DFT results

[r2SCAN+rVV10] orthorhombic Ag2CuAuO4 [Immm] (remark: elastically unstable): elastic constant (C11) = 294 GPa, elastic constant (C12) = 26.9 GPa, elastic constant (C13) = 127 GPa, elastic constant (C22) = 53.2 GPa, elastic constant (C23) = 35.8 GPa, elastic constant (C33) = 411 GPa